First-principles data

rutile (titanium dioxide), Ir atom occupying a Ti lattice site, net magnetization 1 μB (q = 0), 0 μB (q = -1) by r2SCAN (remark: depends on the cell's size; this method missed its lab check) => (0/-) CTL above the VBM 1.23 eV, (0/-) CTL below the CBM 0.98 eV
InAl3As4 (P-43m), Pt on Al's site, an ordered alloy by r2SCAN with HSE06 band edges + a polaron self-interaction correction (remark: spin-orbit coupling matters here, and is left out; may be too deep; less sure for a partly filled d or f shell; a charge may not be stable) => (0/-) CTL above the VBM 1.09 eV, (0/-) CTL below the CBM 1.06 eV
4H-silicon carbide (No. 186), Al atom occupying a C lattice site, at the h site of C, total magnetic moment 1 μ_B for q = 0 and 0 μ_B for q = -1, metastable configuration for q = -1 by DD-r2SCAN (remark: the same atoms are lower as another defect) => (0/-) CTL above the VBM 2.01 eV, (0/-) CTL below the CBM 1.49 eV; vs measured: SiC (4H, P63mc): defect level above the valence band = 190 meV (for Al, acceptor, shallowest reported), defect level above the valence band = 198 meV (for Al, 298 K, acceptor, hexagonal site)
interstitial Ag in amorphous SiOCN containing 11% H, average of the lowest-energy sites of the cells by r2SCAN (remark: not checked against measurements; the glass is a bond-switching model) => (+/-) CTL above the VBM 2.48 eV
diamond cubic Si (Fd-3m), S on Si's site next to Te on Si's site, in its lowest form at each charge by r2SCAN => (2+/+) CTL above the VBM 0.46 eV, ∂(ε(+2/+1) − E_VBM)/∂P -9 meV/GPa, pressure dependence of the (+2/+1) level depth below E_C, d(E_C − E_T)/dP -9 meV/GPa
ordered In0.75Al0.25As (No. 215), Ir atom occupying an Al lattice site, alloy with ordered site occupancies by DD-RSH-CAM (remark: spin-orbit coupling matters here, and is left out; less sure for a partly filled d or f shell) => (+/0) CTL above the VBM 0.64 eV, (+/0) CTL below the CBM 0.52 eV, (0/-) CTL above the VBM 0.89 eV, (0/-) CTL below the CBM 0.26 eV
baddeleyite-type hafnium oxide, Fe at an interstitial site, net magnetization 2 μB (q = 0), 1 μB (q = -1) by r2SCAN (remark: this method missed its lab check) => (0/-) CTL above the VBM 3.97 eV, (0/-) CTL below the CBM 0.61 eV
wurtzite AlN (P63mc), Ge on Al's site next to a vacancy of N, net spin 1 μB at charge -1 and 0 μB at charge -2, in a metastable form at charge -1 by r2SCAN (remark: one charge is never the lowest (negative U); this method missed its lab check) => (-/2-) CTL above the VBM 3.64 eV, (-/2-) CTL below the CBM 1.27 eV
an extra Sn atom in hydrogenated amorphous silicon, with 10% H, mean over cells' lowest sites by PBEsol on r2SCAN geometries (remark: not checked against measurements; a learned potential made the glass; this method may prefer other sites; a charge between them is left out, as it didn't stay on the guest) => (2+/0) CTL above the VBM 0.23 eV
ferroelectric LiNbO3 (R3c), Pt on Nb's site by r2SCAN with HSE06 band edges (remark: spin-orbit coupling matters here, and is left out; less sure for a partly filled d or f shell; the carriers may be the host's own; a charge may not be stable; the host's gap is unsure) => (4+/3+) CTL above the VBM 0.52 eV, (4+/3+) CTL below the CBM 4.51 eV, (3+/2+) CTL above the VBM 0.68 eV, (3+/2+) CTL below the CBM 4.35 eV
Pb2ZrTiO6 (R3m), Li on Zr's site by HSE06 (remark: the host's gap is unsure) => (+/0) CTL above the VBM 0.41 eV, (+/0) CTL below the CBM 3.51 eV, (0/3-) CTL above the VBM 0.79 eV, (0/3-) CTL below the CBM 3.13 eV
an extra Rh atom in amorphous Al3O3N, mean over cells' lowest sites by r2SCAN (remark: not checked against measurements; a learned potential made the glass) => (3+/2+) CTL above the VBM 0.18 eV, (2+/+) CTL above the VBM 0.91 eV, (+/0) CTL above the VBM 2.17 eV, (0/-) CTL above the VBM 2.46 eV
1T-HfS2 (P-3m1), interstitial N by HSE06 (remark: a lower state may be missing; a charge may not be stable; this method missed its lab check) => (+/0) CTL above the VBM 0.21 eV, (+/0) CTL below the CBM 1.65 eV, (0/-) CTL above the VBM 0.35 eV, (0/-) CTL below the CBM 1.52 eV
an adatom of Sb on free-standing monolayer GaSe by r2SCAN+rVV10 with spin–orbit coupling (remark: the same atoms are lower as another defect; such values missed their lab check) => (0/-) CTL above the VBM 2.52 eV, (0/-) CTL below the CBM 0.05 eV, (0/-1) charge transition level relative to the vacuum level -3.54 eV
wurtzite gallium nitride, Sc atom occupying a Ga lattice site adjacent to a F atom occupying a N lattice site, net magnetization 1 μB (q = +1), 0 μB (q = 0) by DD-r2SCAN (remark: one charge is never the lowest (negative U); it has rearranged away from the named sites) => (+/0) CTL above the VBM 2.71 eV, (+/0) CTL below the CBM 0.98 eV
N-for-S substitution in a freestanding 1T-phase SnS2 monolayer by rev-vdW-DF2 (remark: such values missed their lab check) => (2+/0) CTL above the VBM -0.08 eV, (2+/0) CTL below the CBM 1.57 eV, (+2/0) charge transition level relative to the vacuum level -7.03 eV
rhombohedral LaAlO3 (R-3c), vacancy of Al, net spin 1 μB at charge -2 and 0 μB at charge -3 by r2SCAN (remark: one charge is never the lowest (negative U); this method missed its lab check) => (2-/3-) CTL above the VBM 0.34 eV, (2-/3-) CTL below the CBM 4.05 eV
MgAl2O4 spinel (Fd-3m), Sc on Mg's site by DD-RSH-CAM (remark: less sure for a partly filled d or f shell; the host's gap may be too wide; this method missed its lab check) => (+/0) CTL above the VBM 8.19 eV, (+/0) CTL below the CBM 1.04 eV
bromellite (beryllium oxide), Be vacancy, net magnetization 1 μB (q = -1), 0 μB (q = -2) by HSE06 => (-/2-) CTL above the VBM 2.38 eV, (-/2-) CTL below the CBM 7.18 eV
c-indium oxide, Ag atom occupying an In lattice site, 6-fold O-coordinated In site, mean distance 2.19 Å, total magnetic moment 1 μB for q = +1 and 0 μB for q = 0, metastable configuration for q = +1 by HSE06 => (+/0) CTL above the VBM 0.73 eV, (+/0) CTL below the CBM 1.87 eV
Aurivillius-phase strontium bismuth tantalate (No. 36), Cr atom occupying a Ta lattice site by r2SCAN with HSE06 band edges (remark: less sure for a partly filled d or f shell; the host's gap is unsure; this method missed its lab check) => (+/0) CTL above the VBM 1.21 eV, (+/0) CTL below the CBM 2.55 eV
baddeleyite (zirconia), Au atom occupying a Zr lattice site, net magnetization 0 μB (q = +1), 1 μB (q = 0) by HISS (remark: one charge is never the lowest (negative U); this method missed its lab check) => (+/0) CTL above the VBM 2.17 eV, (+/0) CTL below the CBM 3.97 eV
Bi3SbTe6 (R-3m), Br on Te's site, an ordered alloy, on the 3a site with 6 Bi neighbours at a mean 3.26 Å by r2SCAN+rVV10 with HSE06 band edges + a hydrogenic model with r2SCAN's band mass (remark: spin-orbit coupling matters here, and is left out; this method missed its lab check) => (+/0) CTL above the VBM 0.70 eV, (+/0) CTL below the CBM 0.00 eV
zircon (ZrSiO4), B at an interstitial site by G0W0 from r2SCAN + r2SCAN relaxation energies (remark: a lower state may be missing; the host's gap may be too narrow; not converged with the cell's size; not checked against measurements) => (+/-) CTL above the VBM 5.49 eV
interstitial H inside the layer of free-standing monolayer GaS by HSE06 (remark: one charge is never the lowest in HSE06 (negative U); such values missed their lab check) => (+/0) CTL above the VBM 2.16 eV, (+/0) CTL below the CBM 1.07 eV, (+1/0) charge transition level relative to the vacuum level -4.61 eV, (0/-) CTL above the VBM 1.67 eV, (0/-) CTL below the CBM 1.57 eV, (0/-1) charge transition level relative to the vacuum level -5.10 eV
interstitial Pt inside the layer in free-standing monolayer 2H-MoTe2 by r2SCAN+rVV10 (remark: such values missed their lab check) => (2+/+) CTL above the VBM -0.43 eV, (2+/+) CTL below the CBM 1.60 eV, (+2/+1) charge transition level relative to the vacuum level -5.50 eV, (+/0) CTL above the VBM 0.21 eV, (+/0) CTL below the CBM 0.96 eV, (+1/0) charge transition level relative to the vacuum level -4.86 eV
B4 zinc oxide, Sb atom occupying a Zn lattice site, spin magnetic moments of 0 and 1 μB in charge states +3 and +2, respectively, metastable in charge state +2 by HSE06 (remark: one charge is never the lowest (negative U)) => (3+/2+) CTL above the VBM 1.81 eV, (3+/2+) CTL below the CBM 0.74 eV
corundum (alumina), Ta at an interstitial site, net magnetization 2 μB (q = +1), 1 μB (q = 0) by HISS (remark: this method missed its lab check) => (+/0) CTL above the VBM 7.87 eV, (+/0) CTL below the CBM 1.58 eV
beta-silicon nitride (No. 176), N vacancy adjacent to a Ti atom occupying a Si lattice site, 3-fold Si-coordinated N site, mean distance 1.74 Å, total magnetic moment 0 μB for q = -1 and 1 μB for q = -2, metastable configuration for q = -1 by HSE06 => (-/2-) CTL above the VBM 3.76 eV, (-/2-) CTL below the CBM 2.01 eV
rutile SnO2 (P42/mnm), Ga on Sn's site, net spin 2 μB at charge +1 and 1 μB at charge 0, in a metastable form at charge 0 by DD-r2SCAN => (+/0) CTL above the VBM 1.08 eV, (+/0) CTL below the CBM 2.91 eV
alpha-MoO3 (Pnma), interstitial W by HSE06 (remark: a lower state may be missing; spin-orbit coupling matters here, and is left out; less sure for a partly filled d or f shell; a charge may not be stable; the host's gap is unsure; a less sure level; this method missed its lab check) => (+/0) CTL above the VBM 2.78 eV, (+/0) CTL below the CBM 0.74 eV
cubic yttrium oxide, Mn atom occupying an Y lattice site, at the Y site with 6 O neighbors (average distance 2.28 Å), spin moment 4 μB in the 0 charge state and 5 μB in the -1 charge state by DD-r2SCAN => (0/-) CTL above the VBM 3.19 eV, (0/-) CTL below the CBM 3.63 eV